Computed values

Compound; Symmetry; Functional; Result
SrIn2Ga; P4/nmm; DFT-r2SCAN; "interband ε2 (0.5 eV) 32; interband ε2 (0.75 eV) 18; interband ε2 (1 eV) 18; interband ε2 (1.25 eV) 23; interband ε2 (1.5 eV) 24; interband ε2 (2 eV) 31"
Er3Ni6Al2 intermetallic; Im-3m, no. 229; DFT-r2SCAN; "interband ε2 (0.5 eV) 87; interband ε2 (0.75 eV) 65; interband ε2 (1 eV) 36; interband ε2 (1.25 eV) 25; interband ε2 (1.5 eV) 24; interband ε2 (2 eV) 31"
niobium palladium selenide (NbPdSe5); Cmcm, no. 63; r2SCAN+rVV10; "interband ε2 (0.5 eV) 30; interband ε2 (0.75 eV) 27; interband ε2 (1 eV) 23; interband ε2 (1.25 eV) 19; interband ε2 (1.5 eV) 15; interband ε2 (2 eV) 14"
strontium iridium copper germanide (Sr2Ir3CuGe4); P-4m2, no. 115; DFT-r2SCAN; "interband ε2 (0.5 eV) 91; interband ε2 (0.75 eV) 65; interband ε2 (1 eV) 41; interband ε2 (1.25 eV) 27; interband ε2 (1.5 eV) 22; interband ε2 (2 eV) 10"
Zr4RhIr2 intermetallic; R-3m, no. 166; DFT-r2SCAN; "interband ε2 (0.5 eV) 37; interband ε2 (0.75 eV) 27; interband ε2 (1 eV) 23; interband ε2 (1.25 eV) 22; interband ε2 (1.5 eV) 23; interband ε2 (2 eV) 16"
Ti3In intermetallic; Pm-3m, no. 221; DFT-r2SCAN; "interband ε2 (3 eV) 14; interband ε2 (5 eV) 6.1"
thorium bismuth antimonide (ThBiSb); P4/nmm, no. 129; r2SCAN+rVV10; "interband ε2 (0.5 eV) 31; interband ε2 (0.75 eV) 28; interband ε2 (1 eV) 22; interband ε2 (1.25 eV) 11; interband ε2 (1.5 eV) 8.3; interband ε2 (2 eV) 14"
magnesium iridium silicide (Mg2IrSi2); P4/mbm, no. 127; DFT-r2SCAN; "interband ε2 (0.5 eV) 7.6; interband ε2 (0.75 eV) 8.0; interband ε2 (1 eV) 6.3; interband ε2 (1.25 eV) 8.5; interband ε2 (1.5 eV) 13; interband ε2 (2 eV) 11"